Simulation summary

PET-OMat-S (machine-learned potential) gives ordered Cd<sub>0.5</sub>Hg<sub>0.25</sub>Mg<sub>0.25</sub>S in R3m a bulk modulus B<sub>0</sub> of 53 GPa.

DFT (PBEsol) predicts that Ag2InGaGeO6 in C2 has a bulk modulus B<sub>0</sub> of 108 GPa.

DFT (PBEsol) gives BaTiAs<sub>2</sub> in P6<sub>3</sub>/mmc a bulk modulus B<sub>0</sub> of 68 GPa.

DFT (PBEsol) predicts that monoclinic BeZn₂STeSe in C2, No. 5 has a bulk modulus B<sub>0</sub> of 67 GPa.

SevenNet-0 (machine-learned potential) predicts that Ag<sub>2</sub>ZnBr<sub>4</sub> in I-4 has a bulk modulus B<sub>0</sub> of 12 GPa.

DFT (PBEsol) predicts that Ni<sub>2</sub>Cu<sub>2</sub>InSn in I4mm has a bulk modulus B<sub>0</sub> of 134 GPa.

PET-OMAD-S (machine-learned potential) gives Nb<sub>2</sub>Ti<sub>2</sub>C<sub>3</sub> in R3m a bulk modulus B<sub>0</sub> of 214 GPa.

rVV10 predicts that Mo3TaSe6Te2 in P2/m has a bulk modulus B<sub>0</sub> of 42 GPa.

DFT (PBEsol) predicts that CsScSe<sub>2</sub> in R-3m has a bulk modulus B<sub>0</sub> of 42 GPa.

DFT (LDA) gives LiIrTe2 in P-3m1 a bulk modulus B<sub>0</sub> of 61 GPa.

DFT (PBEsol) gives CsRbK<sub>2</sub>OI<sub>2</sub> in I4mm a bulk modulus B<sub>0</sub> of 13 GPa.

DFT (PBEsol) predicts that Al<sub>8</sub>Ge in I4/mmm has a bulk modulus B<sub>0</sub> of 80 GPa.

BLYP gives ordered LiMg<sub>0.5</sub>Zn<sub>0.5</sub>As in P-4m2 a bulk modulus B<sub>0</sub> of 50 GPa.

DFT (PBEsol) gives Zr<sub>4</sub>AuCu in Cmmm a bulk modulus B<sub>0</sub> of 126 GPa.

DFT (r2SCAN) gives Ba<sub>10</sub>SrLa in I4/mmm a bulk modulus B<sub>0</sub> of 9 GPa.

DFT (PBEsol) gives Lu<sub>2</sub>Si<sub>2</sub>Se<sub>7</sub> in C2/m a bulk modulus B<sub>0</sub> of 46 GPa.

DFT (PBEsol) gives LiBaP in Cmcm a bulk modulus B<sub>0</sub> of 43 GPa.

DFT (r2SCAN) predicts that InGa<sub>3</sub>Al<sub>2</sub>As<sub>6</sub> in Pmm2 has a bulk modulus B<sub>0</sub> of 71 GPa.

DFT (PBEsol) gives NbMo3CN in Imm2 a bulk modulus B<sub>0</sub> of 291 GPa.

MACE-MPA-0 (machine-learned potential) predicts that Os<sub>2</sub>Se<sub>5</sub> in C2/m has a bulk modulus B<sub>0</sub> of 42 GPa.

DFT (PBEsol) gives CsAuH<sub>2</sub> in R-3m (remark: doubtful: it relaxed to a cell whose proportions differ from the given one's by over 8%) a bulk modulus B<sub>0</sub> of 8 GPa.

PET-OMat-S (machine-learned potential) gives Cu<sub>2</sub>CdSnS<sub>2</sub>Te<sub>2</sub> in Fmm2 a bulk modulus B<sub>0</sub> of 51 GPa.

PET-OMAD-S (machine-learned potential) predicts that CuAl<sub>2</sub>Se<sub>4</sub> in I-42m has a bulk modulus B<sub>0</sub> of 41 GPa.

SevenNet-0 (machine-learned potential) gives RuAg<sub>3</sub> in P-6m2 a bulk modulus B<sub>0</sub> of 103 GPa.